DFT results

1. MgPt$_2$Ga (Fm$\bar{3}$m): DFT-r2SCAN (remark: doubtful: the cell is unstable against strain in DFT) C11 116.6 GPa, C12 192.2 GPa, C44 74.89 GPa
2. Ga$_4$Al$_4$Sb$_5$As$_3$ (P3m1), -0.75% biaxial strain in the (11-20) plane: DFT-PBEsol V/N 26.3 Å³/atom
3. SrLa$_3$Mg$_4$ (I4$_1$/amd): DFT-PBEsol electronic DOS in a window of about ±0.4 eV centered on the Fermi energy 1.039 states/eV per atom, E − E(P4/mmm ordering) -1.346 meV atom⁻¹
4. Ti$_4$CoNiAl$_5$ (Pm), -3% biaxial strain in the (010) plane: EAM (force field) (remark: doubtful: it relaxed to a cell whose proportions differ from the given one's by over 8%) strain energy E$_s$ 11.66 meV atom⁻¹, ⟨σ$_∥$⟩ (tension positive) -3.918 GPa
5. Ba$_3$MgFe$_2$O$_9$ (P$\bar{3}$m1): DFT-HSE06 calculated direct band gap 1.497 eV, largest atomic spin magnetic moment 2.806 μ_B
6. TiFe$_3$Tl$_2$ (P4/mmm): DFT-PBEsol electronic DOS in a window of about ±0.2 eV centered on the Fermi energy 0.829 states/eV per atom, near-E$_F$ spin polarization -52.23 %, largest atomic spin magnetic moment 2.484 μ_B
7. Co5Ru4Ni (P3m1): MACE-MPA-0 (machine-learned potential) V/N 12.3 Å³/atom
8. C$_6$H$_2$B$_2$Cl$_2$O$_4$ (P$\bar{1}$), at 4 GPa: r²SCAN+D4 average electron effective mass 1.31 m₀